First-principles data

According to mBEEF, dizirconium silicide in I4/mcm (+1.6% biaxial strain parallel to (001), zero out-of-plane strain) has a density of states within about 0.2 eV of the Fermi level of 0.455 states/eV per atom, an energy relative to the unstrained cell of 9.046 meV/atom and a mean in-plane stress, positive in tension of 4.751 GPa. According to r2SCAN meta-GGA, Mn2InGa2 in Cmmm (remark: not the ground state) has a density of states within about 0.2 eV of the Fermi level of 0.374 states/eV per atom, a spin polarisation near the Fermi level of -2.39 % and a largest spin moment on one atom of 3.896 μB. At the r2SCAN meta-GGA level, Ba4Ag in Pm-3m shows a density of states within about 0.2 eV of the Fermi level of 0.960 states/eV per atom, a Drude plasma energy (mean over directions) of 1.927 eV and a resistivity times mean free path, ρλ (mean over directions) of 51.65 10⁻¹⁶ Ω m². According to r2SCAN+SOC, Ag2CuS4Sb in I-42m has a density of states within about 0.2 eV of the Fermi level of 0.058 states/eV per atom.